| crystal | space group | theory | remark | mixing enthalpy with respect to Pm-3m NaTaO3 and Pm-3m NaNbO3 [meV per atom] |
|---|---|---|---|---|
| Na4Ta3NbO12 | Im-3m | SevenNet-0 (machine-learned potential) | doubtful: the cell and its end members may not have kept one structure | 0.714 |
| Na4TaNb3O12 | Im-3m | DFT (LDA) | doubtful: the cell and its end members may not have kept one structure | 0.179 |